Calculated properties

dried amorphous SiO2 surface with strained, exposed Si and a free OH density of 1.4 nm⁻², C atom (in C3H9HfO3; bonded to 3 H and O; C-O 1.40 Å; one of 2 alike) of reacted Hf(OMe)4 (split into C3H9HfO3 (on O and Si) and CH3O (on Si)), coverage 0.69 per nm² by r2SCAN ΔSCF on r2SCAN+rVV10 geometries (remark: not checked against measurements; one small patch, and a learned potential made the glass; the surface is metastable, as it has a lower form; other products may be lower) → E_b(C 1s) − E_b(1s of C bonded to 3 H and O in gaseous Hf(OMe)4) -0.31 eV, initial-state part of the C 1s shift (relative to C bonded to 3 H and O in gaseous Hf(OMe)4) 0.29 eV, final-state (screening) part of the C 1s shift (relative to C bonded to 3 H and O in gaseous Hf(OMe)4) -0.60 eV
bare Ru(0001) slab, C atom (in C4H10NSi; bonded to 2 H and C, and to 2 Ru of the surface) of reacted SiH3(NEt2) (split into C4H10NSi (on Ru) and 3 × H (on Ru)), coverage 0.99 per nm² by r2SCAN ΔSCF on r2SCAN+rVV10 geometries (remark: not checked against measurements; other products may be lower) → core-level C 1s binding-energy shift (relative to C bonded to 3 H and C in gaseous SiH3(NEt2), after adding the adsorbate-free surface's work function) -1.46 eV, initial-state part of the C 1s shift (relative to C bonded to 3 H and C in gaseous SiH3(NEt2), after adding the adsorbate-free surface's work function) 2.13 eV, final-state (screening) part of the C 1s shift (relative to C bonded to 3 H and C in gaseous SiH3(NEt2), after adding the adsorbate-free surface's work function) -3.59 eV